According to DFT (r2SCAN), NiPtAg4Cu10 (space group Pm) (-1.5% uniaxial strain along [001]) has an atomic volume of 13.1 Å^3/atom.